Simulation summary

Task: estimate the rev-vdW-DF2 with HSE06 band edges result for Sr incorporated on the Y sublattice in trigonal YOF (using elemental reference phases for the atomic chemical potentials) (remark: not checked against measurements).
Answer: E_form (EF at midgap) 2.23 eV and most stable charge state with the Fermi level at midgap -1 e

Task: estimate the rev-vdW-DF2 with HSE06 band edges result for interstitial Mn in ordered In0.25Al0.75P (P-43m) (atomically ordered alloy, each species in equilibrium with its pure elemental phase) (remark: a lower state may be missing; not checked against measurements).
Answer: E_form (EF at midgap) 1.79 eV and most stable charge state with the Fermi level at midgap 2 e

Q: What does r2SCAN with HSE06 band edges give for interstitial Li in ordered Mg0.125Zn0.875Se (F-43m) (atomically ordered alloy, each species in equilibrium with its pure elemental phase) (remark: a lower state may be missing; not checked against measurements)?
A: The E_form (EF at midgap) is -1.17 eV and the most stable charge state with the Fermi level at midgap is 1 e.

Task: estimate the DFT-HSE06 result for C incorporated on the Al sublattice in ordered Ga0.5Al0.5Sb (P-4m2) (atomically ordered alloy, each species in equilibrium with its pure elemental phase) (remark: not checked against measurements).
Answer: E_form (EF at midgap) 4.72 eV, most stable charge state with the Fermi level at midgap 1 e, defect formation energy at the valence band maximum (q = +1) 4.17 eV, defect formation energy at the valence band maximum (q = 0) 4.90 eV and defect formation energy at the valence band maximum (q = -1) 5.92 eV